## Cu1 K2 [P6/mmm]
AM05 results
c44: 1.90 GPa

## Hg1 Mg2 Te5 Zn2 [I4̄m2]
PET-MAD-S 1.6+D3(BJ) (machine-learned potential) results
c44: 22.75 GPa
νH: 0.325
vL (polycrystal): 3.455 km/s
aggregate shear-wave velocity VS: 1.761 km/s
θD from elastic constants: 186.5 K

## Ag1 F6 Pt1 Rb1 [P312]
PET-MAD-S 1.6 (machine-learned potential) results
c44: 10.92 GPa
νH: 0.408
vL (polycrystal): 2.519 km/s
aggregate shear-wave velocity VS: 0.995 km/s
θD from elastic constants: 124.6 K

## Co4 Hf5 Mn1 [P4/mmm]
PET-OMat-S (machine-learned potential) results
c44: 57.75 GPa
νH: 0.308
vL (polycrystal): 4.320 km/s
aggregate shear-wave velocity VS: 2.274 km/s
θD from elastic constants: 302.3 K

## Hg1 Mg2 S2 Se1 [R3m]
PET-OMAD-S+D3(BJ) (machine-learned potential) results
c44: 14.23 GPa
νH: 0.383
vL (polycrystal): 4.072 km/s
aggregate shear-wave velocity VS: 1.773 km/s
θD from elastic constants: 207.3 K

## CaZrN2 [I-42d]
PET-MAD-S 1.6 (machine-learned potential) results
remark: doubtful: the cell is unstable against strain in DFT
c44: 62.17 GPa
νH: 0.349
vL (polycrystal): 5.075 km/s
aggregate shear-wave velocity VS: 2.441 km/s
θD from elastic constants: 319.7 K

## Co1 Fe1 Ni5 [R3m]
PET-OMat-S (machine-learned potential) results
c44: 80.13 GPa
νH: 0.277
vL (polycrystal): 5.772 km/s
aggregate shear-wave velocity VS: 3.208 km/s
θD from elastic constants: 479.8 K

## Ti3Fe2Ag [P4/mmm]
PET-OMat-S (machine-learned potential) results
c44: 50.03 GPa
νH: 0.334
vL (polycrystal): 5.487 km/s
aggregate shear-wave velocity VS: 2.737 km/s
θD from elastic constants: 375.6 K

## Cs3 F1 O4 Te1 [I4/mcm]
SevenNet-0 (machine-learned potential) results
c44: 12.91 GPa
νH: 0.269
vL (polycrystal): 2.658 km/s
aggregate shear-wave velocity VS: 1.493 km/s
θD from elastic constants: 168.4 K

## Re2GaC [P63/mmc]
PET-OMAD-S (machine-learned potential) results
c44: 50.23 GPa
νH: 0.378
vL (polycrystal): 4.867 km/s
aggregate shear-wave velocity VS: 2.155 km/s
θD from elastic constants: 314.0 K

## In1 O1 Te2 Y1 [P4/nmm], on the lattice of YInOSe2
MACE-MPA-0 (machine-learned potential) results
c44: 18.65 GPa
νH: 0.166
vL (polycrystal): 3.058 km/s
aggregate shear-wave velocity VS: 1.936 km/s
θD from elastic constants: 226.4 K

## As1 Bi5 Ga5 In1 [P3m1]
PET-MAD-S 1.6 (machine-learned potential) results
c44: 22.56 GPa
νH: 0.262
vL (polycrystal): 3.349 km/s
aggregate shear-wave velocity VS: 1.903 km/s
θD from elastic constants: 199.6 K

## Mg2 Se2 Te5 Zn5 [R3m]
PET-OMat-S (machine-learned potential) results
c44: 15.17 GPa
νH: 0.313
vL (polycrystal): 3.711 km/s
aggregate shear-wave velocity VS: 1.935 km/s
θD from elastic constants: 209.8 K

## H1 I2 K1 [R3̄m]
BEEF-vdW results
c44: -0.19 GPa

## Pb1 Sr5 Te6 [P3̄1m]
PET-MAD-S 1.6 (machine-learned potential) results
c44: 26.72 GPa
νH: 0.256
vL (polycrystal): 3.509 km/s
aggregate shear-wave velocity VS: 2.009 km/s
θD from elastic constants: 198.7 K

## CaIr2Pb7 [I4/mmm]
PET-OMat-S (machine-learned potential) results
c44: 13.75 GPa
νH: 0.372
vL (polycrystal): 2.700 km/s
aggregate shear-wave velocity VS: 1.218 km/s
θD from elastic constants: 136.4 K